Within r2SCAN+D3(BJ), monoclinic auric chloride (No. 14) (+1% biaxial strain in (001), no Poisson relaxation) is found to have an electron effective mass of 2.08 mₑ.